Computed values

compound & space group & system & functional & remark & formation energy from the elements [eV per atom] \\
\hline
CsTaBr6 & C2/m & - & HSE06 & - & -1.4 \\
orthorhombic MoRu4Al3 & Cmmm, No. 65 & Cmmm-ordered, unlike-pair fraction 42% & PET-MAD-S 1.6 (machine-learned potential) & - & -0.6 \\
rhombohedral MgLa2GeO6 & R-3, No. 148 & - & vdW-DF-cx & doubtful: it includes the strain energy of another functional's geometry & -3.0 \\
orthorhombic CoRhNiAg & Cmm2, No. 35 & - & HSE06 & doubtful: it includes the strain energy of another functional's geometry & 0.2 \\
monoclinic Ru3Ni3Ge2Si2 & Cm, No. 8 & - & PET-OMat-S (machine-learned potential) & - & -0.2 \\
hexagonal RhCo5 & P-62m, No. 189 & - & HSE06 & doubtful: it relaxed to a cell whose proportions differ from the given one's by over 8% & -0.1 \\
cubic Y6Ga2N & Fm-3m, No. 225 & - & PBEsol & - & -0.7 \\
cubic TiPtPb & F-43m, No. 216 & - & PET-OMAD-S (machine-learned potential) & - & -0.5 \\
orthorhombic HfIrSn & Pnma, No. 62 & - & mBEEF & - & -0.6 \\
rhombohedral Ti4NbCN4 & R3m, No. 160 & - & PBEsol & - & -1.6 \\
monoclinic AgYS2O8 & C2/m, No. 12 & - & r2SCAN & - & -2.0 \\
trigonal YCu3P2 & P-3m1, No. 164 & - & HSE06 & - & -0.7 \\
tetragonal MgCdRh8Zn4Ge2 & I4/mmm, No. 139 & - & r2SCAN & - & -0.5 \\
triclinic AlGa3PAs2Sb & P1, No. 1 & - & LDA & doubtful: it includes the strain energy of another functional's geometry & -0.3 \\
rhombohedral Cu2TeI6 & R-3, No. 148 & - & rVV10 & - & -0.5 \\
tetragonal Co2ZrSi2 & I4/mmm, No. 139 & - & PBEsol & - & -0.9 \\